First-principles data

Rb4NaGeO3(NH)(NH2) [P-1], gap: HSE06, wavelength: 589, thickness: 500 / r2SCAN with independent particles and HSE06's gap, where absorption reaches 1 per μm (remark: 0.54 eV above the gap) / photon energy at α = 1 × 10⁴ cm⁻¹ 3.65 eV
AuCs$_2$I [Fm$\bar{3}$m], gap: G0W0, wavelength: 589, thickness: 500 / r2SCAN with independent particles and G0W0's gap, where absorption reaches 1 per μm (remark: by direct transitions alone, 0.16 eV above the indirect gap) / photon energy at α = 1 × 10⁴ cm⁻¹ 5.08 eV
Cs$_5$GeO$_3$N$_2$H$_3$ [P1], gap: HSE06, wavelength: 589, thickness: 500 / r2SCAN with independent particles and HSE06's gap, where absorption reaches 1 per μm (remark: by direct transitions alone, 0.75 eV above the indirect gap) / photon energy at α = 1 × 10⁴ cm⁻¹ 4.09 eV
ordered Ga$_{0.75}$Al$_{0.25}$N [Pmn2$_1$], gap: G0W0, wavelength: 589, thickness: 500 / r2SCAN with independent particles and G0W0's gap, where absorption reaches 1 per μm / photon energy at α = 1 × 10⁴ cm⁻¹ 4.20 eV
Li3Mo4O5N3 [C2/m], gap: HSE06, wavelength: 589, thickness: 500 / r2SCAN with independent particles and HSE06's gap, where absorption reaches 1 per μm (remark: by direct transitions alone, 0.80 eV above the indirect gap) / photon energy at α = 1 × 10⁴ cm⁻¹ 1.98 eV
Ti$_{15}$LaO$_{24}$ [R$\bar{3}$], gap: own, wavelength: 589, thickness: 500 / r2SCAN+U with independent particles and r2SCAN+U's gap, where absorption reaches 1 per μm (remark: by direct transitions alone, 0.10 eV above the indirect gap) / photon energy at α = 1 × 10⁴ cm⁻¹ 1.06 eV
Al$_2$MgSe$_4$ [P$\bar{3}$m1], gap: HSE06, wavelength: 589, thickness: 500 / r2SCAN+rVV10 with independent particles and HSE06's gap, where absorption reaches 1 per μm (remark: 1.20 eV above the gap) / photon energy at α = 1 × 10⁴ cm⁻¹ 3.29 eV
Nb$_9$O$_{25}$As [I$\bar{4}$], gap: HSE06, wavelength: 589, thickness: 500 / r2SCAN with independent particles and HSE06's gap, where absorption reaches 1 per μm (remark: by direct transitions alone, 0.53 eV above the indirect gap) / photon energy at α = 1 × 10⁴ cm⁻¹ 4.26 eV